crystal	case	method	remark	transition level (+/-) below E$_c$ [eV]	(+1/-1) charge transition level below the conduction band minimum, after any downhill hop in each charge state [eV]
interstitial H in amorphous InGaZnO$_4$ (cooling rate of 270 × 10¹² K/s)	site-averaged	DD-PBE0	a learned potential made the glass; not checked against measurements; some of its traps are shallow in r2SCAN, and may ionise in a larger cell	-0.13	-0.11